DFT results

With r2SCAN meta-GGA, we obtain for Y-substituted wurtzite AlN (8.33% of all cation sites) with neighboring c-plane cation layers filled one by one (fully relaxed Al44Y4N48 supercell, single-domain) (remark: not checked against measurements) a piezoelectric modulus e33 of 1.50 C/m², a piezoelectric modulus e31 of -0.55 C/m², a piezoelectric modulus e15 of -0.39 C/m² and an effective piezoelectric stress coefficient e31,f of a clamped film of -1.06 C/m².
With rev-vdW-DF2//r2SCAN+rVV10, we obtain for the reaction O-H* + HfCl4 → O-HfCl3* + HCl at a full inhibitor layer of acetic acid (bound by AcOH + OH* → C2H3O2* + H2O; 5.7 per nm²), less one molecule per cell, on wurtzite-type CoO(0001) surface with a bridging OH coverage of 5.7 nm⁻² (model of the native oxide of Co) (surface cell area 1.40 nm²) (remark: not checked against measurements; this method nearly closes the oxide's gap) a reaction energy to the fully separated products, referenced to the separated reactants of -0.31 eV.